{"formula": "RuAl intermetallic", "sg": "Pm-3m, cubic", "case": "self-supporting film (orientation (100), thickness 0.75 nm), 5 atomic layers, Al-terminated on both sides, ordered O adlayer of 5.6 atoms/nm² on the top surface, T = 300 K, transport along [011]", "xc": "PBEsol on rescaled r2SCAN geometries", "remark": "not checked against measurements", "ballistic-limit G/W (chemical potential shift Δμ = -0.2 eV) [G₀/nm]": 6.03, "ballistic-limit G/W (chemical potential shift Δμ = -0.1 eV) [G₀/nm]": 6.20, "ballistic-limit G/W (chemical potential shift Δμ = +0.1 eV) [G₀/nm]": 4.85, "ballistic-limit G/W (chemical potential shift Δμ = +0.2 eV) [G₀/nm]": 4.20}
{"formula": "Cu", "sg": "Fm-3m, cubic", "case": "self-supporting film (orientation (100), thickness 1.43 nm), d = 8 ML, current parallel to [011], T = 300 K", "xc": "r2SCAN", "remark": "not checked against measurements", "ballistic conductance normalised to width [G₀/nm]": 21.0, "area-normalized ballistic conductance [×10¹⁵ S/m²]": 1.14, "ballistic conductance per area normalized to the bulk value": 0.969, "fraction of bulk conductivity at the same constant scattering time": 0.892}
{"formula": "Au", "sg": "Fm-3m, cubic", "case": "self-supporting film (orientation (111), thickness 0.95 nm), d = 4 ML, current parallel to [10-1], T = 300 K", "xc": "r2SCAN", "remark": "not checked against measurements", "ballistic conductance normalised to width [G₀/nm]": 11.7, "area-normalized ballistic conductance [×10¹⁵ S/m²]": 0.954, "ballistic conductance per area normalized to the bulk value": 1.06, "fraction of bulk conductivity at the same constant scattering time": 1.03}
{"formula": "W", "sg": "Im-3m, cubic", "case": "self-supporting film (orientation (111), thickness 0.73 nm), d = 8 ML, current parallel to [10-1], T = 300 K", "xc": "r2SCAN", "remark": "not checked against measurements; magnetic here, unlike the bulk, perhaps spuriously; functionals differ widely on its moments", "ballistic-limit G/W (chemical potential shift Δμ = -0.2 eV) [G₀/nm]": 5.18, "ballistic-limit G/W (chemical potential shift Δμ = -0.1 eV) [G₀/nm]": 5.59, "ballistic-limit G/W (chemical potential shift Δμ = +0.1 eV) [G₀/nm]": 5.89, "ballistic-limit G/W (chemical potential shift Δμ = +0.2 eV) [G₀/nm]": 6.55}
{"formula": "CoSi", "sg": "P213", "case": "free-standing 0.44 nm thick (100) film, 8 atomic layers, both faces Co/Si-terminated and cut 0.87 Å above the next Co/Si layer, 300 K, current along the more conductive in-plane <100> axis", "xc": "RPBE on rescaled r2SCAN geometries", "remark": "not checked against measurements; the relaxation wasn't fully converged; functionals differ widely on its moments; a lower magnetic state may have been missed", "ballistic-limit G/W (chemical potential shift Δμ = -0.2 eV) [G₀/nm]": 2.38, "ballistic-limit G/W (chemical potential shift Δμ = -0.1 eV) [G₀/nm]": 1.77, "ballistic-limit G/W (chemical potential shift Δμ = +0.1 eV) [G₀/nm]": 1.99, "ballistic-limit G/W (chemical potential shift Δμ = +0.2 eV) [G₀/nm]": 2.62}
{"formula": "niobium arsenide (NbAs)", "sg": "I4_1md, tetragonal", "case": "self-supporting film (orientation (001), thickness 1.18 nm), at 300 K, transport along the less conducting in-plane <100> axis, 8 atomic planes, top and bottom surfaces differ, upper one terminated by Nb", "xc": "RPBE on rescaled r2SCAN geometries", "remark": "not checked against measurements", "ballistic conductance normalised to width [G₀/nm]": 4.24, "area-normalized ballistic conductance [×10¹⁵ S/m²]": 0.277, "ballistic conductance per area normalized to the bulk value": 5.17, "fraction of bulk conductivity at the same constant scattering time": 3.69, "G↑/(G↑ + G↓) in the ballistic limit (↑ = majority spin) [%]": 53}
{"formula": "niobium phosphide (NbP)", "sg": "I4_1md, tetragonal", "case": "self-supporting film (orientation (100), thickness 1.17 nm), d = 7 ML, current parallel to [001], T = 300 K", "xc": "RPBE on rescaled r2SCAN geometries", "remark": "not checked against measurements; functionals differ widely on its moments", "ballistic-limit G/W (chemical potential shift Δμ = -0.2 eV) [G₀/nm]": 2.41, "ballistic-limit G/W (chemical potential shift Δμ = -0.1 eV) [G₀/nm]": 2.48, "ballistic-limit G/W (chemical potential shift Δμ = +0.1 eV) [G₀/nm]": 1.59, "ballistic-limit G/W (chemical potential shift Δμ = +0.2 eV) [G₀/nm]": 2.16}
{"formula": "TiAl intermetallic", "sg": "P4/mmm, tetragonal", "case": "self-supporting film (orientation (111), thickness 0.46 nm), 2 atomic layers thick, transport along [1-10] at 300 K, indices refer to the four-atom unit cell", "xc": "RPBE on rescaled r2SCAN geometries", "remark": "not checked against measurements; a lower magnetic state may have been missed", "ballistic conductance normalised to width [G₀/nm]": 4.26, "area-normalized ballistic conductance [×10¹⁵ S/m²]": 0.706, "ballistic conductance per area normalized to the bulk value": 0.838, "fraction of bulk conductivity at the same constant scattering time": 0.742, "G↑/(G↑ + G↓) in the ballistic limit (↑ = majority spin) [%]": 35}